Computed values

We ran RPBE on Ta4Nb2W3 (P-3m1, no. 164) and found that its ΔE_H (RPBE) is -0.84 eV.